Calculated properties

| Compound | Case | Functional | Remark | Result |
|---|---|---|---|---|
| thermal ALD of CoSi on Co/Si-terminated CoSi(100) from Co2(CO)8, then SiCl4, then H2 | doses: 10 Pa for 2 s then 100 Pa for 10 s then 100 Pa for 10 s, with 5 s purges | a mean-field microkinetic model on rev-vdW-DF2 (worse than guessing on published processes) | this model missed its lab check; growth from the precursor alone may be false; the model has no sink for the precursor's carbon, so any that stays limits growth; unlimited, CVD-like growth from an endless supply of gas, off the film's composition, with solid C favoured | net growth per cycle (GPC) of Co at 200 °C 7.5 atoms/nm²; net growth per cycle (GPC) of Si at 200 °C 0.73 atoms/nm²; net growth per cycle (GPC) of Co at 300 °C 4300 atoms/nm²; net growth per cycle (GPC) of Si at 300 °C 1.8 atoms/nm²; net growth per cycle (GPC) of Co at 400 °C 160000 atoms/nm²; net growth per cycle (GPC) of Si at 400 °C 1.8 atoms/nm² |
| thermal ALD of CoSi2 on Si-terminated CoSi2(111) from Co(CH2CHCH2)(CO)3, then Si3H8 | doses: 10 Pa for 2 s then 100 Pa for 10 s, with 5 s purges | a mean-field microkinetic model on optB88-vdW//rev-vdW-DF2 (worse than guessing on published processes) | this model missed its lab check; growth from the precursor alone may be false; the model has no sink for the precursor's carbon, so any that stays limits growth; no growth of CoSi2, with solid C favoured; that may be false, as this functional puts deposition too far uphill; not yet steady | net growth per cycle (GPC) of Co at 100 °C 0.070 atoms/nm²; net growth per cycle (GPC) of Si at 100 °C 0.14 atoms/nm² |